First-principles data

NaH3N3C3O3Cl in R3m
functional: r2SCAN meta-GGA
calculated band gap: 5.39 eV

tetragonal InAl2P2Sb in No. 119
functional: DFT-LDA
lowest optical phonon at the zone centre (negative if imaginary): 69.80 cm⁻¹

triclinic Hg2AsI2 in No. 2, at 8 GPa
functional: PET-MAD-S 1.6+D3(BJ) (machine-learned potential)
lowest optical phonon at the zone centre (negative if imaginary): 30.22 cm⁻¹

monoclinic Ag4Cd2Si2Se7S in No. 6
functional: AM05
calculated band gap: 0.45 eV

trigonal CaAg2Te2 in No. 164
functional: AM05
volume: 27.0 Å³ per atom

rhombohedral Ag4CaBi2 in No. 166
functional: r2SCAN meta-GGA
density of states within about 0.2 eV of the Fermi level: 0.163 states/eV per atom

SnPtS2Te2 in P3m1, +1% biaxial strain in the (0001) plane
functional: r2SCAN+D3(BJ)
density of states within about 0.2 eV of the Fermi level: 0.267 states/eV per atom
energy relative to the unstrained cell: 1.926 meV/atom
mean in-plane stress, positive in tension: 1.056 GPa

TiSi2C3 in I-4m2, -0.75% uniaxial strain along [001]
functional: HSE06 hybrid DFT
calculated smallest direct gap: 1.695 eV

monoclinic Mg2HfO4 in No. 12
functional: Hartree-Fock+SOC
volume: 12.9 Å³ per atom

monoclinic Cd2Mg2HgZnS6 in No. 8
functional: r2SCAN meta-GGA
volume: 23.5 Å³ per atom

Nb2P3 in P-6m2
functional: r2SCAN meta-GGA
volume: 17.0 Å³ per atom

tetragonal NaAlSnO4 in No. 82
functional: r2SCAN meta-GGA
formation energy: -2.26 eV per atom